{"compound": "PbAg2O2", "space_group": "C2/c", "system": "(2 0 -1) slab, terminated by a half-occupied layer of PbO2 over 2 Ag, PbO2 and 2 Ag, from the bulk band edges", "method": "HSE", "electron affinity [eV]": 4.09}
{"compound": "AuLaO3", "space_group": "Pbcm", "system": "(1 0 0) slab, terminated by LaO2 over O, from the bulk band edges", "method": "r²SCAN", "electron affinity [eV]": 3.02}
{"compound": "MgGa2S4", "space_group": "C2/c", "system": "(010) surface, ending in MgGa2S4 over 2 S, from the bulk band edges", "method": "HSE", "electron affinity [eV]": 3.37}
{"compound": "Cu2MgSiSe2S2", "space_group": "C2", "system": "(100) surface, ending in half a plane of Cu over SeS, from the bulk band edges", "method": "HSE", "electron affinity [eV]": 3.04}
{"compound": "SrCo2P2O8", "space_group": "P-1", "system": "(0 0 1) slab, terminated by O over Co, from the bulk band edges", "method": "HSE", "electron affinity [eV]": 3.62}
{"compound": "MgSO4", "space_group": "Cmcm", "system": "(1 1 2) slab, terminated by O over O and O, from the bulk band edges", "method": "HSE", "electron affinity [eV]": 1.70}
{"compound": "Cu3Tb3Sb4", "space_group": "I-43d", "system": "(2 1 1) slab, terminated by Sb over Tb, from the bulk band edges", "method": "HSE", "remark": "4f levels left out", "electron affinity [eV]": 3.72}
{"compound": "VInO4", "space_group": "Cmcm", "system": "(1 1 0) slab, terminated by O over V and 2 O, from the bulk band edges", "method": "r²SCAN", "electron affinity [eV]": 6.82}
{"compound": "Bi3(TeO6)(BO3)", "space_group": "P63", "system": "(10-10) surface, ending in half a plane of O over half a plane of O and O, from the bulk band edges", "method": "r²SCAN", "electron affinity [eV]": 2.77}
{"compound": "Ru2Ca4O9", "space_group": "P2_1/c", "system": "(1 0 0) slab, terminated by a half-occupied layer of Ca over O and CaO, from the bulk band edges", "method": "r²SCAN", "electron affinity [eV]": 1.71}
{"compound": "NbCl4", "space_group": "C2/m", "system": "(0 0 1) slab, terminated by 2 Cl over Cl, from the bulk band edges", "method": "HSE", "electron affinity [eV]": 5.29}
{"compound": "double perovskite NdSr2SbO6", "system": "(1 0 -1) slab, terminated by O over O and O, from the bulk band edges", "method": "HSE", "remark": "4f levels left out", "electron affinity [eV]": 1.09}